Computed values

- clean Cu(111), (cyclopentadienyl)trimethoxohafnium adsorbed on a full inhibitor layer of acetic acid (bound by AcOH → C2H3O2* + ½ H2; 6.7 per nm²), less one molecule per cell,, 1.48 nm² supercell: transition-state theory on r2SCAN+rVV10 (remark: not checked against measurements; with estimated vibrations) kB T² d ln k_des/dT for molecular desorption at 250 °C 0.71 eV, log10(ν_des / s⁻¹) for desorption of the intact molecule at 250 °C 18.3, base-10 logarithm of the rate constant for desorption of the intact molecule in s⁻¹ at 150 °C 9.9, base-10 logarithm of the rate constant for desorption of the intact molecule in s⁻¹ at 250 °C 11.5, base-10 logarithm of the rate constant for desorption of the intact molecule in s⁻¹ at 350 °C 12.6
- pristine TiN(100), RuO4 adsorbed on a full inhibitor layer of methanesulfonic acid (bound by MeSO3H → CH3SO3* + ½ H2; 5.6 per nm²), 1.78 nm² supercell: transition-state theory on r2SCAN+rVV10 (remark: not checked against measurements; its electronic state is in doubt; the adsorbed precursor is ionized, so this holds only at about one per cell; with estimated vibrations) kB T² d ln k_des/dT for molecular desorption at 250 °C 0.63 eV, log10(ν_des / s⁻¹) for desorption of the intact molecule at 250 °C 15.4, base-10 logarithm of the rate constant for desorption of the intact molecule in s⁻¹ at 150 °C 7.9, base-10 logarithm of the rate constant for desorption of the intact molecule in s⁻¹ at 250 °C 9.3, base-10 logarithm of the rate constant for desorption of the intact molecule in s⁻¹ at 350 °C 10.3
- α-cristobalite SiO2(101) with 4.9 Si-H per nm², RuO4 adsorbed, 1.63 nm² cell: transition-state theory on optB88-vdW//r2SCAN+rVV10 (remark: not checked against measurements; a lower, reacted state exists) kB T² d ln k_des/dT for molecular desorption at 250 °C 0.25 eV, base-10 logarithm of the rate constant for desorption of the intact molecule in s⁻¹ at 150 °C 11.9, base-10 logarithm of the rate constant for desorption of the intact molecule in s⁻¹ at 250 °C 12.5, base-10 logarithm of the rate constant for desorption of the intact molecule in s⁻¹ at 350 °C 12.9, base-10 logarithm of the rate constant for desorption of the intact molecule in s⁻¹ at 450 °C 13.2
- amorphous Si3N4 with 4.3 F and 4.3 NH per nm², bis(cyclopentadienyl)ruthenium adsorbed, 1.16 nm² cell: transition-state theory on r2SCAN+rVV10 (remark: not checked against measurements; one patch of a glass that a learned potential made; the slab has a lower form) kB T² d ln k_des/dT for molecular desorption at 250 °C 0.56 eV, log10(ν_des / s⁻¹) for desorption of the intact molecule at 250 °C 16.4, base-10 logarithm of the rate constant for desorption of the intact molecule in s⁻¹ at 150 °C 9.7, base-10 logarithm of the rate constant for desorption of the intact molecule in s⁻¹ at 250 °C 11.0, base-10 logarithm of the rate constant for desorption of the intact molecule in s⁻¹ at 350 °C 11.9, base-10 logarithm of the rate constant for desorption of the intact molecule in s⁻¹ at 450 °C 12.5
- buckled-dimer p(2×2) phase of the clean (100) face of germanium, (tert-butyl)phosphine adsorbed, 1.28 nm² supercell: transition-state theory on rev-vdW-DF2//r2SCAN+rVV10 (remark: this method missed its lab check on desorption) kB T² d ln k_des/dT for molecular desorption at 250 °C 1.14 eV, base-10 logarithm of the rate constant for desorption of the intact molecule in s⁻¹ at 150 °C 3.5, base-10 logarithm of the rate constant for desorption of the intact molecule in s⁻¹ at 250 °C 6.2, base-10 logarithm of the rate constant for desorption of the intact molecule in s⁻¹ at 350 °C 7.9, base-10 logarithm of the rate constant for desorption of the intact molecule in s⁻¹ at 450 °C 9.1
- W(110) with a (2×1) overlayer of 0.5 ML O in threefold hollow sites, Mo(CO)6 adsorbed, 1.13 nm² supercell: transition-state theory on rev-vdW-DF2//r2SCAN+rVV10 (remark: not checked against measurements; a bond of the adsorbed molecule is much longer than in the gas) kB T² d ln k_des/dT for molecular desorption at 250 °C 0.68 eV, base-10 logarithm of the rate constant for desorption of the intact molecule in s⁻¹ at 150 °C 10.8, base-10 logarithm of the rate constant for desorption of the intact molecule in s⁻¹ at 250 °C 12.3
- a-Al₂O₃ with an OH site density of 7.2 sites/nm², GaCl3 adsorbed on a full inhibitor layer of aniline (bound by aniline + OH* → C6H6N* + H2O; 4.5 per nm²), less one molecule per cell,, 1.11 nm² supercell: transition-state theory on optB88-vdW//r2SCAN+rVV10 (remark: not checked against measurements; it binds more strongly between the inhibitors; one patch of a glass that a learned potential made; rates may be too high at low temperature; the slab has a lower form; with estimated vibrations) kB T² d ln k_des/dT for molecular desorption at 250 °C 1.27 eV, base-10 logarithm of the rate constant for desorption of the intact molecule in s⁻¹ at 150 °C 3.3, base-10 logarithm of the rate constant for desorption of the intact molecule in s⁻¹ at 250 °C 6.3, base-10 logarithm of the rate constant for desorption of the intact molecule in s⁻¹ at 350 °C 8.2
- clean Ru(0001), tris(acetylacetonato)ruthenium adsorbed on a full inhibitor layer of aniline (bound by aniline → C6H6N* + ½ H2; 1.9 per nm²), less one molecule per cell,, 1.57 nm² supercell: transition-state theory on r2SCAN+rVV10 (remark: not checked against measurements; with estimated vibrations) kB T² d ln k_des/dT for molecular desorption at 250 °C 3.34 eV, log10(ν_des / s⁻¹) for desorption of the intact molecule at 250 °C 24.1, base-10 logarithm of the rate constant for desorption of the intact molecule in s⁻¹ at 150 °C -15.7, base-10 logarithm of the rate constant for desorption of the intact molecule in s⁻¹ at 250 °C -8.1, base-10 logarithm of the rate constant for desorption of the intact molecule in s⁻¹ at 350 °C -2.9